Computed values

HfBCl in P-3m1 | r2SCAN+rVV10 | V/N: 15 Å^3/atom
cesium rubidium silver iodide Cs₃RbAgI₃ in R3̄m | r2SCAN+rVV10 | E_form: -1.3 eV per atom
Li₂CaGeO₄ in I4̄2m | r2SCAN, averaged at 300 K | ⟨mh*⟩: 2.86 m0
SbSCl in Pna2₁ | an independent-particle absorption spectrum (r2SCAN+D4, shifted to HSE06's gap) | ion-clamped dielectric constant within the independent-particle approximation (IPA): 6.93 | difference in optical absorption threshold between polarizations: 0.12 eV | calculated absorption onset relative to the band gap: 0.38 eV
SO₄Br₂ in Fdd2 | r2SCAN+rVV10 | V/N: 18 Å^3/atom
Pd9Hg2Pb in I4mm | r2SCAN, from the optical spectrum | plasma frequency ωp of the free electrons: 3.54 eV
MgAuGa intermetallic in P6̄2m | r²SCAN | solar absorptance αs (flat surface): 28 % | LSPR quality factor −ε′/ε″ (λ = 555 nm): 0.69 | spectral reflectance at 555 nm: 66 % | luminous transmittance in daylight (10 nm film): 23 % | reflectance contrast between polarisations at 555 nm: 16 points
Ac₃Pt₅ intermetallic in P6̄2m | r²SCAN | E_form: -1.2 eV per atom